Computed values

With DFT (LDA), we obtain for NbInCGe (space group R3m) (remark: doubtful: it includes the strain energy of another functional's geometry) a formation enthalpy of 0.4 eV/atom.
With PET-OMat-S (machine-learned potential), we obtain for AlYPAs (space group R3m) a formation enthalpy of -0.6 eV/atom.
Calculations on MoWO6 (space group Pmma) with rSCAN (remark: doubtful: it includes the strain energy of another functional's geometry) yield a formation enthalpy of -2.2 eV/atom.
With DFT-PBEsol, we obtain for K2MgTiO4 (space group Pmm2) a formation enthalpy of -2.3 eV/atom.
Calculations on Zn5Mg3S7Se (space group P3m1) with DFT-PBEsol yield a formation enthalpy of -1.0 eV/atom.
With LAK, we obtain for Al4Ga2NP5 (space group P3m1) (remark: doubtful: it includes the strain energy of another functional's geometry) a formation enthalpy of -0.6 eV/atom.
Calculations on InB2Sb3 (space group P3m1) with rev-vdW-DF2 (remark: doubtful: it includes the strain energy of another functional's geometry) yield a formation enthalpy of 0.4 eV/atom.
Calculations on RuCu (space group P-6m2) with DFT-PBEsol yield a formation enthalpy of 0.3 eV/atom.
Calculations on InGaO3 (space group R32) with DFT-PBE (remark: doubtful: it includes the strain energy of another functional's geometry) yield a formation enthalpy of -1.6 eV/atom.
Calculations on Ti4Se3Te5 (space group Pm) with DFT (LDA) (remark: doubtful: it includes the strain energy of another functional's geometry) yield a formation enthalpy of -0.9 eV/atom.
Calculations on Mo2W2S3Se5 (space group P3m1) with PBE+D3(BJ) yield a formation enthalpy of -0.7 eV/atom.
Calculations on NiFeMn6 (space group Pm-3) with DFT-PBEsol (remark: doubtful: it includes the strain energy of another functional's geometry) yield a formation enthalpy of 0.0 eV/atom.
With DFT-r2SCAN, we obtain for Si5GeN8 (space group Pm) (remark: doubtful) a formation enthalpy of -1.1 eV/atom.
With DFT (LDA), we obtain for CoFePt2Ni4 (space group Pmmm) a formation enthalpy of -0.1 eV/atom.
In experiments on ZnMg (phase not stated), the formation enthalpy is -4 kcal/mol (298 K). Calculations on ZnMg (space group P6_3/mmc) with DFT-PBE yield a formation enthalpy of -0.1 eV/atom.
Calculations on Pd6GeSi2 (space group P-6) with DFT-r2SCAN yield a formation enthalpy of -0.6 eV/atom.
Calculations on Y2MgO4 (space group I4/mmm) with rSCAN (remark: doubtful: it includes the strain energy of another functional's geometry) yield a formation enthalpy of -3.5 eV/atom.
Calculations on Ca2HfSnO6 (space group Amm2) with SevenNet-0 (machine-learned potential) yield a formation enthalpy of -2.7 eV/atom.
Calculations on Pb3GeSn2 (space group Imm2) with DFT-PBE (remark: doubtful: it includes the strain energy of another functional's geometry) yield a formation enthalpy of 0.2 eV/atom.
With LAK, we obtain for V3MnLi2O8 (space group R3m) (remark: doubtful: it includes the strain energy of another functional's geometry) a formation enthalpy of -2.6 eV/atom.
Calculations on PtCoFe2 (space group Amm2) with DFT-PBEsol (remark: doubtful: it includes the strain energy of another functional's geometry) yield a formation enthalpy of -0.1 eV/atom.
Calculations on Pb2CGe (space group R3m) with DFT-PBEsol yield a formation enthalpy of 1.0 eV/atom.
With WC, we obtain for MnBN2 (space group P-6m2) (remark: doubtful: it includes the strain energy of another functional's geometry) a formation enthalpy of -0.1 eV/atom.
Calculations on GaCo2Nb (space group P4/mmm) with revPBE (remark: doubtful: it includes the strain energy of another functional's geometry) yield a formation enthalpy of -0.2 eV/atom.